Simulation summary

Task: estimate the PET-OMAD-S (machine-learned potential) result for cubic Laves phase MgZn$_{2}$.
Answer: speed of sound (longitudinal, polycrystalline) 4.588 km/s, transverse sound velocity v$_{t}$ of the polycrystalline aggregate 2.539 km/s and Debye temperature Θ$_{D}$ from the average sound velocity 335.1 K

Task: estimate the GFN1-xTB (tight binding) result for CoNi$_{3}$Si$_{8}$ [Pmmm, no. 47] (+1% biaxial strain in the (001) plane).
Answer: cell volume per atom 14.7 Å3/atom